DFT results

Crystal, Case, Theory, Remark, Oxygen-17 quadrupolar coupling C_Q [MHz], EFG asymmetry parameter η
reduced-density amorphous InGaZnO4 (ρ = 5.24 g cm⁻³), "O atom (bonded to 2 In and 2 Zn; to 2 In and 1 Zn without the defect; 3.17 Å from the defect) at interstitial H (charge +1; as a hydroxyl; nearest metals In at 2.6 Å, Zn at 2.7 Å, Zn at 2.7 Å, Zn at 2.7 Å and Ga at 3.3 Å)", r2SCAN, such values missed their lab check; a learned potential made the glass, -2.71, 0.25